ordered Sn0.75Si0.25O2 (C2/m)
functional: DFT-PBEsol
mean Sn–neighbor distance (6 nearest neighbors): 2.063 angstrom